DFT results

an N vacancy close to the interface between SiO₂ and the underlying Si₃N₄ (at a depth of 3.1 Å in amorphous Si₃N₄ from interface 1, 3-fold coordinated by Si) was studied in TASK (remark: one site in one model; a nearby site is lower; a lower state of another sort isn't counted; the same calculation in HSE06 missed its lab check), where its effective correlation energy U (charge -1) equals 1.69 eV.
The reaction O-H* + HfCp(OMe)3 → O-Hf(OMe)3* + CpH (HfCp(OMe)3 = (cyclopentadienyl)trimethoxohafnium) on amorphous Al2O3 with 7.2 OH per nm² (1.11 nm² cell) was studied in optB88-vdW//r2SCAN+rVV10 (remark: r2SCAN+rVV10 missed its lab check on barriers; a higher saddle may lie on the way; a lower path may exist; crowded by its periodic images; one patch of a glass that a learned potential made; other bonds change too; the slab has a lower form), where its activation barrier (from the adsorbed state) equals 1.02 eV and its transition-state energy (relative to the separated reactants) equals -0.95 eV.